Simulation summary

At the HSE06 level, the complex formed by a Sn atom occupying a Hf lattice site and a Nb atom occupying a Hf lattice site in baddeleyite-type hafnium dioxide (minimum-energy configuration at every charge state) (remark: not checked against measurements) shows a relaxation volume (charge state -2, electron reservoir at the VBM) of 12.6 Å³ and a relaxation volume ΔV_rel of the -2 charge state, Fermi energy at the conduction band edge of 12.5 Å³.
At the ωB97M-V//r2SCAN+rVV10 level, the ligand transfer F* + Zn(CH3)2 → CH3* + ZnF(CH3), which hands CH3 to a top Al atom (originally bonded to 4 F and 2 O) on amorphous-phase AlOF (1.39 nm^2 surface supercell) (remark: not checked against measurements; one site of one small amorphous model; the starting site has a lower form) shows a ΔE of the deepest bound state found vs. the separated reactants of -1.00 eV and a reaction energy from the deepest bound state found to the separated products of 2.14 eV.
According to HSE06-D3//r2SCAN+rVV10, OH adsorbed on hydroxylated tetragonal SrTiO3(001), SrO-ended, with 3.3 OH that bridge two Sr and 3.3 lattice OH per nm² (molecularly adsorbed at 0.83 per nm²) (remark: not checked against measurements; the real surface's reconstruction is left out; the surface is metastable, as it has a lower form) has an adsorption energy (negative if bound) of -1.25 eV.
According to ωB97X-D3(BJ), the product complex (PC) for the ligand exchange MoO₂Br₂(g) + Ga(CH₃)₃(g) → MoO₂(CH₃)Br(g) + Ga(CH₃)₂Br(g) (spin multiplicity 1) has a Ga–Br separation for the bond created by the reaction of 2.47 Å and a Mayer bond order of the new Ga–Br bond made by the reaction of 0.51.